DFT results

Ir2 Nb1 Ni1 (space group P4/mmm); r2SCAN; colour CIELAB (L*) 84; colour CIELAB (a*) -1; colour CIELAB (b*) 0.00; colour CIELAB (C*) 1
Bi1 Se1 Sn1 (space group R3m); r2SCAN+rVV10; colour CIELAB (L*) 77; colour CIELAB (a*) 0.00; colour CIELAB (b*) -2; colour CIELAB (C*) 2
Ba6 In2 O1 Pt1 (space group Fm-3m); r2SCAN; colour CIELAB (L*) 63; colour CIELAB (a*) 2; colour CIELAB (b*) 3; colour CIELAB (C*) 3
As1 Sc5 Te5 (space group C2/m); r2SCAN+rVV10; colour CIELAB (L*) 65; colour CIELAB (a*) -3; colour CIELAB (b*) -3; colour CIELAB (C*) 4
Au2 Ba1 Ga2 Mg2 (space group R-3m); r2SCAN; colour CIELAB (L*) 76; colour CIELAB (a*) 3; colour CIELAB (b*) 6; colour CIELAB (C*) 7
Ca1 Mg5 Pd6 (space group P2/m); r2SCAN; colour CIELAB (L*) 84; colour CIELAB (a*) -2; colour CIELAB (b*) 6; colour CIELAB (C*) 6
Ca2 Ir3 Ru1 Si4 (space group P-4m2); r2SCAN; colour CIELAB (L*) 78; colour CIELAB (a*) -1; colour CIELAB (b*) 3; colour CIELAB (C*) 3
Hf2Mo2C3 (space group C2/m); r2SCAN; colour CIELAB (L*) 76; colour CIELAB (a*) -3; colour CIELAB (b*) 2; colour CIELAB (C*) 4